DFT-r2SCAN predicts that MnPt2Sn4 in R-3m has a DOS near E$_{F}$ (about ±0.2 eV) of 0.300 states/eV per atom, a spin polarization near the Fermi level of 5.32 % and a highest spin moment of any atom of 4.059 μB.